AlRu4Ta3 in #65 was studied in SevenNet-0 (machine-learned potential), where its bulk modulus K equals 238 GPa.
NbS8W3 in #166 was studied in GFN1-xTB (tight binding), where its bulk modulus K equals 53 GPa.
Within PET-MAD-S 1.6 (machine-learned potential), CaInIrLa in #38 is found to have a bulk modulus K of 53 GPa.
Cd3HgZn2Te6 in P3m1 was studied in PET-OMat-S (machine-learned potential), where its bulk modulus K equals 36 GPa.
Co5Ta in #65 was studied in MACE-MPA-0 (machine-learned potential), where its bulk modulus K equals 207 GPa.
AlCdCuS3 in #8 was studied in r²SCAN, where its bulk modulus K equals 76 GPa.
Within PET-OMat-S (machine-learned potential), NbPd2Ta in #123 is found to have a bulk modulus K of 191 GPa.
Cd2MgS2Te in #156 was studied in LDA, where its bulk modulus K equals 55 GPa.